Simulation summary

Formula; Symmetry; System; Functional; Remark; Result
a-HfO2 (6.7 OH/nm²); -; "HfCl4 adsorbed on a full inhibitor layer of butanethiol (bound by BuSH + OH* → C4H9S* + H2O; 3.3 per nm²), surface cell area 1.19 nm², p = 10 Pa"; transition-state theory on ωB97M-V//r2SCAN+rVV10; "not checked against measurements; one patch of a glass that a learned potential made; with estimated vibrations"; lg θeq for molecular adsorption at 250 °C, with no reactions considered 0.0
a-InGaZnO4 (6.9 OH/nm²); -; "surface Zn atom (bonded to 4 O; 1.1 Å below the adsorbate-free surface's top heavy atom) beside intact adsorbed WF6, adsorbed at an areal density of 0.86/nm²"; r2SCAN+rVV10; "one small patch, and a learned potential made the glass; the surface is metastable, as it has a lower form; a bond of the surface opens"; "distance from Zn to its nearest bonded O neighbour 1.83 Å; maximum bond distance r_max(Zn–O) 2.24 Å"
A15 Nb3Te; -; geometry optimized at the r²SCAN level; PBEsol + Boltzmann transport with a constant mean free path; not checked against measurements; "relative resistivity change in a transverse magnetic field (orbital effect, averaged over three axes, B times mean free path of 100 T nm) 1.8 %; relative resistivity change in a transverse magnetic field (orbital effect, averaged over three axes, B times mean free path of 1000 T nm) 38 %; longitudinal orbital magnetoresistance Δρ/ρ at Bℓ = 100 T nm, averaged over three axes 0.36 %; longitudinal orbital magnetoresistance Δρ/ρ at Bℓ = 1000 T nm, averaged over three axes 4.9 %"
gaseous SiH2(OEt); -; name: ethoxodihydridosilicon; ωB97M-V//ωB97X-D3(BJ); -; "ΔE for cation relaxation from the neutral equilibrium structure -1.11 eV; energy change of the anion on relaxation from the neutral geometry -0.72 eV"
sulfur-doped InP (F-43m) with a dopant concentration of 6.1×10²⁰ atoms/cm³ (3.12% of the phosphorus replaced); -; ordered neutral dopants, r2SCAN+rVV10 lattice parameters of the pristine host, spin-orbit coupling neglected; TASK on r2SCAN geometries; "the same calculation in HSE06 missed its lab check; the sampled k-points may miss some valleys"; "m*_opt (electrons) 0.275 m0; unscreened plasma energy ħω_p 1.75 eV"
cyclo[CH(SiI2)CHCHCHCH]* → C5H5* + SiI2* on the Si-terminated (011) surface of MnP-type RhSi (b < a < c); -; -; optB88-vdW//rev-vdW-DF2; the same calculation in rev-vdW-DF2 missed its lab check; energy barrier for the surface reaction from the adsorbed initial state 1.02 eV
the gas-phase dissociative electron attachment e⁻ + AlH2(nPr) → AlH2⁻ + nPr; -; -; B2GP-PLYP-D3(BJ)//ωB97X-D3(BJ); not checked against measurements; minimum energy thermochemically required for the reaction at 0 K 2.28 eV
the reaction CH3CH(CH3)OH* → CH3C(CH3)OH* + H* on Ir(111); -; -; harmonic transition-state theory on rev-vdW-DF2; this method missed its lab check on barriers; "lg(k_fwd/s⁻¹) at 200 °C 6.6; lg(k_fwd/s⁻¹) at 300 °C 7.8; lg(k_fwd/s⁻¹) at 400 °C 8.7; log10(k_rev/s⁻¹) at 300 °C, per site at unit coverages 6.2; common logarithm of the reaction probability per molecule striking the surface from the gas at 300 °C -1.8"
amorphous In-Zn-O with In:Zn = 1:3; -; "O atom (bonded to 4 Zn; 3.78 Å from the defect) at interstitial H (charge -1; as a hydroxyl; nearest metals Zn at 2.2 Å, In at 2.4 Å, Zn at 2.5 Å, In at 2.6 Å and Zn at 2.6 Å)"; LAK on r2SCAN geometries; "such values missed their lab check; a learned potential made the glass; it may ionize in a larger cell; metals trap two of the electrons, and in HSE06 such forms are almost never as stable as charge +1; includes a lasting rearrangement of the glass"; electric quadrupole coupling constant C_Q of the O-17 nucleus -2.26 MHz
gaseous CoCp(CO)(N2); -; name: carbonyl(cyclopentadienyl)(dinitrogen)cobalt; ωB97X-D3(BJ); a ground state's spin is unsure; "Hirshfeld charge of the cobalt atom 0.01 e; Hirshfeld (stockholder) charge of coordinated cyclopentadienyl 0.01 e; Hirshfeld charge of the carbonyl ligand -0.04 e; Hirshfeld charge on the dinitrogen ligand 0.02 e"
silver(I) orthoborate; R32, rhombohedral; geometry optimized at the r²SCAN level; r2SCAN + SOC + Boltzmann transport with a constant mean free path; "not checked against measurements; the lattice has imaginary phonons at 295 K in one or more functionals"; "relative resistivity change in a transverse magnetic field (orbital effect, averaged over three axes, B times mean free path of 100 T nm) 0.60 %; relative resistivity change in a transverse magnetic field (orbital effect, averaged over three axes, B times mean free path of 1000 T nm) 35 %; longitudinal orbital magnetoresistance Δρ/ρ at Bℓ = 100 T nm, averaged over three axes 0.12 %; longitudinal orbital magnetoresistance Δρ/ρ at Bℓ = 1000 T nm, averaged over three axes 4.9 %"
amorphous SiO2 with a surface OH density of 4.1 nm⁻²; -; band of the antisymmetric deformation of CH3 bonded to Si (6 modes per cell) at the reacting site after the step O-H* + SiMe3Cl → O-SiMe3* + HCl, A_cell = 1.5 nm²; r2SCAN+rVV10; "such values missed their lab check in r2SCAN+rVV10; one small patch, and a learned potential made the glass; the product may have lower forms"; "intensity-weighted band centre (harmonic) 1457 cm^-1; harmonic frequency with H replaced by D 1051 cm^-1"
atomic F adsorbed on Si-terminated PtSi(011) (axes b < a < c); -; lateral cell area: 1.58 nm²; rev-vdW-DF2; "the surface itself rearranges; at best metastable in rev-vdW-DF2; may be far too high, as forms that rebuild the surface were set aside"; "surface work function at 11.4 adsorbates/nm² 6.82 eV; adsorbate Bader charge, averaged over the adlayer, at 11.4 adsorbates/nm² -0.81 e"
amorphous Si3N4 with 4.3×10¹⁴ cm⁻² NH2 and 4.3×10¹⁴ cm⁻² NH; -; reaction NH2* + HexSH → C6H13S* + NH3 (HexSH = hexanethiol), surface cell area 1.16 nm², p = 10 Pa; transition-state theory on optB88-vdW//r2SCAN+rVV10; "r2SCAN+rVV10 missed its lab check on sticking probabilities; a higher saddle may lie on the way; its edge-sharing tetrahedra may be unusually reactive; one patch of a glass that a learned potential made; the slab has a lower form"; "log10 of net reaction events per site per second at 150 °C, disregarding competing reactions -3.3; log10 of net reaction events per site per second at 250 °C, disregarding competing reactions -3.1; log10 of net reaction events per site per second at 350 °C, disregarding competing reactions -3.0; log10 of net reaction events per site per second at 450 °C, disregarding competing reactions -2.8"
gas-phase dissociation AlCl2(OSiMe3)⁻ → AlCl2⁻ + OSiMe3; -; -; ωB97M-V//ωB97X-D3(BJ); not checked against measurements; fragmentation energy at 0 K 4.24 eV
gas-phase reaction Pt(MeCp)Me3 + HF → PtMe3F + MeCpH; -; -; transition-state theory on PBE0-D3(BJ); "not checked against measurements; the saddle lies below the separated products; the barrier from the reactants' complex may be much higher"; "log10 of the pseudo-first-order rate constant in s⁻¹ at 100 Pa of co-reactant and 200 °C -4.7; log10 of the pseudo-first-order rate constant in s⁻¹ at 100 Pa of co-reactant and 300 °C -2.5; log10 of the pseudo-first-order rate constant in s⁻¹ at 100 Pa of co-reactant and 400 °C -1.8"
gaseous AlH(iBu)⁻; -; singlet, anion of: hydrido(isobutyl)aluminium; ωB97X-D3(BJ); -; "Hirshfeld charge of the aluminum atom -0.27 e; q_Hirshfeld(terminal H on central Al) -0.27 e; Hirshfeld charge on the isobutyl ligand -0.46 e"
the reaction SiIN(CH3)2* → SiN(CH3)2* + I* on Si-terminated tetragonal MoSi2(112); -; -; RPBE//rev-vdW-DF2; not checked against measurements; reaction energy with each species adsorbed separately -0.21 eV
amorphous phase of In-Ga-Zn-O with 2:2:1 cation stoichiometry; -; "O atom (bonded to 3 In and 1 Zn; 2.77 Å from the defect) at interstitial H (charge -1; as H on metal; nearest metals Zn at 1.6 Å, In at 2.0 Å, In at 3.3 Å, Ga at 3.4 Å and In at 3.6 Å)"; r²SCAN; "such values missed their lab check; a learned potential made the glass; usually not the lowest form at this charge; includes a lasting rearrangement of the glass"; "electric quadrupole coupling constant C_Q of the O-17 nucleus -3.07 MHz; electric field gradient asymmetry parameter 0.20"
Ni substituting for Sc at the Σ5 (210)[001] symmetric tilt grain boundary in L12 Al3Sc; -; 2.68 solute atoms per nm²; r2SCAN + Landauer transport; "this method missed its lab check on pure metals' clean boundaries; may not be converged"; "solute contribution to the specific grain boundary resistance 0.9 fΩ m²; areal resistance 2.43 fΩ m²; average reflection probability R 58.3 %; G/A (Landauer) 0.2399 ×10¹⁵ S/m²"
TaSi2; P6222; neutral Ta vacancy; r²SCAN; not checked against measurements; formation energy referenced to bulk Ta 3.39 eV
aqueous cleavage of the Si-N bond of Si(NH2)2-NH in the ring Si(NH2)2NH(SiH2NH)2 (a cluster model of silicon nitride) by HF with H3O⁺; -; explicit solvation by 3 extra waters, 1 molar etchant in preassociated form, associative channel; ωB97M-V/C-PCM//B3LYP-D4; this method missed its lab check; "Gibbs energy change ΔG for forming the prereaction complex from the separated reactants at 25 °C -32.5 kJ mol⁻¹; ΔG_TS1 relative to the sum of the isolated reactants (Si–F bond making, T = 25 °C) -17.3 kJ mol⁻¹; Gibbs free energy at 25 °C of adduct intermediate Int1 referenced to the infinitely separated reactants -92.1 kJ mol⁻¹; Gibbs free energy change ΔG on going from the separated reactants to the second TS (Si–O bond formation) at 25 °C -77.7 kJ mol⁻¹; Gibbs free energy of the second intermediate (adduct) relative to the separated reactants at 25 °C -94.7 kJ mol⁻¹; Gibbs free energy change at 25 °C from the separated reactants to the third transition state (2 H transfers) -69.0 kJ mol⁻¹"
decomposition of chemisorbed or physisorbed CH2NH to surface-bound CHNH and H on Co/Si-terminated CoSi2(110); -; -; rev-vdW-DF2; not checked against measurements; reaction energy with each species adsorbed separately 0.21 eV
polar orthorhombic (Pca21) Hf0.5Zr0.5O2 with Sr on 3.12% of the cation sites and compensating vacancies on 1.56% of the O sites; -; stress-free, one quasi-random Zr16Hf15SrO63 cell, uniform polarization reversal with oxygen crossing the cation planes, through Pbcm; r²SCAN; "the same calculation in r2SCAN+rVV10 missed its lab check; real films switch at far lower fields"; "intrinsic coercive field from max. dE/dP along the path, forward switching 17.2 MV/cm; intrinsic coercive field from the maximum slope of the switching path, backward 17.5 MV/cm"